Crystal & Space group & Method & net magnetic moment μ [μB/atom] \\
\hline
ZnSi3P2 & #119 & r2SCAN & 0.00 \\